- Ta2WGe3Si3 (C2), neutral Ta vacancy, 27-atom cell: rev-vdW-DF2 D(E) averaged from about 0.4 eV below to about 0.4 eV above E_F 0.304 states/eV per atom
- Hf3S5Te (P31m), sheet, 4 layers: HSE06+D3 cleaving energy 0.24 J/m^2
- ZnGeS3 (R-3): HSE06+D3 V/N 19.2 Å³/atom
- LaYO3 (P-6m2), neutral Y-on-La antisite, 45-atom cell: HSE06 calculated widest band gap in the vicinity of the Fermi level 3.171 eV, calculated HOMO-LUMO gap 3.171 eV
- Y₂Fe₂CSi₂ (No. 12): r2SCAN elastic-constant Debye temperature T_D 528.0 K
- Cu₂SiSSe₂(100) surface (No. 36), 5.7-Å-thick slab: evGW0@PBEsol calculated bandgap energy 3.15 eV
- Zr₄P₃O (No. 65): PBEsol V/N 16.5 Å³/atom
- V2Au3 (P4/nmm), (110) surface, 7.0 Å film: PBEsol (remark: not the ground state; doubtful) maximum local spin moment 1.900 μ_B
- CsPtF6, (11-20) film, about 8 Å thick (on the ordered crystal's own axes): PBEsol work function Φ 7.85 eV
- potassium nitride (KN₃) (No. 166), (101̄0) facet, 10.7-Å-thick slab: HSE06 calculated E_g^dir 2.845 eV
- In2S3 (Imm2), (100) surface, 11.8 Å film: PBEsol calculated E_g^dir 1.732 eV [experimental value: bulk In2S3 (β, tetragonal, spinel type, I41/amd): smallest direct gap 2.03 eV]
- Hf-Au-Cu-Zn compound Hf₃AuCu₂Zn₃ (No. 189), (101̄0) facet, 6.0-Å-thick slab: BEEF-vdW work function Φ 4.01 eV